Computed values

Crystal & Case & Functional & Remark & non-dissociative adsorption energy (negative if bound) [eV] \\
\hline
amorphous SiO2 with 4.1 OH per nm² & GeCl4 adsorbed, 1.45 nm² cell & ωB97M-V//r²SCAN+rVV10 & not checked against measurements; one patch of a glass that a learned potential made; the reference surface relaxed to a lower form; the slab has a lower form & -0.64 \\
amorphous Si3N4 with 4.3 NH2 and 4.3 NH per nm² & butanal adsorbed, 1.16 nm² cell & ωB97M-V//r²SCAN+rVV10 & not checked against measurements; one patch of a glass that a learned potential made; the slab has a lower form & -0.75 \\
clean (110) surface of tungsten & (cyclopentadienyl)tris(dimethylamido)hafnium adsorbed on a full inhibitor layer of butylamine (bound by BuNH2 → C4H10N* + ½ H2; 6.1 per nm²), lateral cell area: 1.48 nm² & r²SCAN+rVV10 & not checked against measurements & -0.62 \\